Compound  Space group  Theory  Result  experimental value
AgMo3  R-3m  DFT (PBE)  volumetric mass density 10.10 g/cm³; average nearest-neighbor distance 2.758 Å; lattice parameter along the a axis 4.509 Å; unit cell dimension c 11.08 Å; average distance from the Ag site to its 8 nearest neighbors 2.764 Å  -
SnLi₃C₂  No. 44  DFT (PBE)  volumetric mass density 2.603 g/cm³; average nearest-neighbor distance 1.939 Å; lattice parameter along the a axis 4.202 Å; unit-cell parameter b 5.717 Å; unit cell dimension c 17.37 Å; average first-shell bond length around the Sn site 1.989 Å  -
SnCo₃Ti₃Si₂  No. 189  DFT (r2SCAN)  volumetric mass density 6.551 g/cm³; average nearest-neighbor distance 2.390 Å; lattice parameter along the a axis 6.083 Å; unit cell dimension c 3.918 Å; average distance from the Sn site to its 9 nearest neighbors 2.640 Å  -
ordered Mo₀.₅W₀.₅SSe  No. 187  PBE+D3(BJ)  volumetric mass density 7.491 g/cm³; average nearest-neighbor distance 2.468 Å; lattice parameter along the a axis 3.211 Å; unit cell dimension c 12.46 Å; average distance from the Mo site to its 6 nearest neighbors 2.515 Å  -
ordered SnS₀.₅Se₀.₅  No. 38  rev-vdW-DF2  volumetric mass density 5.677 g/cm³; average nearest-neighbor distance 2.670 Å; lattice parameter along the a axis 4.194 Å; unit-cell parameter b 4.186 Å; unit cell dimension c 11.61 Å; average distance from the Sn site to its 5 nearest neighbors 2.911 Å  -
ordered Ga₁.₅Al₀.₅O₃  No. 146  DFT (PBEsol)  volumetric mass density 5.845 g/cm³; average nearest-neighbor distance 1.909 Å; lattice parameter along the a axis 4.949 Å; unit cell dimension c 13.34 Å; average distance from the Ga site to its 6 nearest neighbors 2.005 Å  -
SnHgGa₂  No. 8  DFT (PBEsol)  volumetric mass density 8.711 g/cm³; average nearest-neighbor distance 2.757 Å; lattice parameter along the a axis 6.043 Å; unit-cell parameter b 3.682 Å; unit cell dimension c 8.211 Å; angle between the a and c axes of the conventional cell 106.8 deg  -
ordered Ta₀.₅Nb₀.₅N  No. 44  DFT (PBEsol)  volumetric mass density 11.79 g/cm³; average nearest-neighbor distance 2.205 Å; lattice parameter along the a axis 2.886 Å; unit-cell parameter b 2.886 Å; unit cell dimension c 10.21 Å; average distance from the N site to its 6 nearest neighbors 2.218 Å  -
bcc Fe  -  DFT (PBE)  volumetric mass density 8.192 g/cm³; average nearest-neighbor distance 2.450 Å; lattice parameter along the a axis 2.829 Å; average distance from the Fe site to its 8 nearest neighbors 2.450 Å  density 7.87 g/cm³ (α, bcc, 298 K), a = 2.86 Å (bcc, 298 K)
Fe₂NiSr₃O₆  No. 123  DFT (PBE)  volumetric mass density 5.381 g/cm³; average nearest-neighbor distance 2.117 Å; lattice parameter along the a axis 3.910 Å; unit cell dimension c 10.68 Å; average distance from the Ni site to its 4 nearest neighbors 1.955 Å  -
Mg2SSe  F-43m  DFT (r2SCAN)  volumetric mass density 2.724 g/cm³; average nearest-neighbor distance 2.486 Å; lattice parameter along the a axis 11.59 Å  -
K2NiF6  Fm-3m  DFT (PBEsol)  volumetric mass density 3.187 g/cm³; average nearest-neighbor distance 2.026 Å; lattice parameter along the a axis 8.056 Å; average distance from the K site to its 12 nearest neighbors 2.857 Å  a = 8.11 Å (cubic)